A complex of a nitrogen-on-oxygen substitution and a fluorine-on-oxygen substitution in InGaZnO<sub>4</sub> (P2/m) (Ga and Zn ordered in rows, charge +1, spin 1/2, on the O site with 2 Ga and 2 Zn at a mean 2.03 Å and the O site with 3 In and 1 Zn at a mean 2.12 Å, about Cs symmetry, nucleus: Zn with 3 O at 1.94 to 2.15 Å, 1 N at 1.95 Å and 1 F at 2.20 Å, 1.95 Å from the atom with the most spin) was studied in PBEsol on HSE06 geometries (remark: the isotropic part lacks core polarization), where its ⁶⁷Zn isotropic hyperfine interaction A<sub>iso</sub> equals -26.2 MHz and its ⁶⁷Zn anisotropic hyperfine constant b (A∥ = a + 2b) equals -2.02 MHz.
A gold-on-zinc substitution in wurtzite ZnO (charge 0, spin 1/2, about Cs symmetry, nucleus: Zn with 4 O at 1.95 to 2.02 Å, 2.97 Å from the atom with the most spin, mean of 2 alike) was studied in hybrid DFT (HSE06) (remark: the isotropic part lacks core polarization), where its ⁶⁷Zn isotropic hyperfine interaction A<sub>iso</sub> equals -7.20 MHz and its ⁶⁷Zn anisotropic hyperfine constant b (A∥ = a + 2b) equals -0.59 MHz.